Calculated properties

crystal & symmetry & case & functional & remark & result \\
\hline
SnPtSSe3 & Cm & sheet, 2 layers & HSE06+D3 & - & cleavage energy E$_{cl}$ 0.27 J/m² \\
GeSi6C & Amm2 & - & DFT-LDA & - & D(E) averaged from about 0.4 eV below to about 0.4 eV above E$_F$ 0.118 states/eV per atom \\
monoclinic TlMoOI$_4$ & C2, #5 & atomically thin sheet, 2-layer slab & HISS & not the ground state & calculated VBM–CBM gap 1.49 eV \\
triclinic Ga$_7$PSb$_6$ & P1, #1 & neutral vacant Sb site (Va$_{Sb}$) (site 1 of 6), vs. pure elements, 28 atoms/cell & mBEEF & doubtful: it includes the strain energy of another functional's geometry & ΔE$_f$ 3.17 eV \\